First-principles data

When a neutral yttrium-site vacancy in SnYMg2N (P4/mmm) (30 atoms per supercell) is calculated with HSE06 hybrid DFT, the density of states within about 0.4 eV of the Fermi level is 0.228 states/eV per atom. When the (100) surface plane of AlCr2B2 MAB phase (7.3 Å slab) is calculated with MACE-MPA-0 (machine-learned potential), the surface energy is 2.98 J/m2. We ran DFT (PBEsol) on ZnCaBaAs2 (Cmc2_1) and found that its volume is 25.9 Å³/atom. We ran vdW-DF-cx on Na3Sr3La3O2F16 (P1) (far pair) and found that its net spin moment of the cell is 2 μB and its largest spin moment on one atom is 0.858 μB. We ran optB88-vdW on the (001) surface plane of RhCa2N2 (I4/mmm) (18.4 Å slab) and found that its work function is 2.81 eV. We ran r2SCAN meta-GGA on Sn substituting for Ge in La2Ir4GeAs3 (P-4m2) (1 in 4) and found that its density of states within about 0.4 eV of the Fermi level is 0.513 states/eV per atom. When an atomically thin sheet of CrPS3Te (C2/m) (2 ML) is calculated with HISS, the net magnetic moment is 0.50 μB/atom. We ran DFT (PBEsol) on MgZn2F6 (P-31m) and found that its lowest optical phonon at the zone centre (negative if imaginary) is 80.05 cm⁻¹.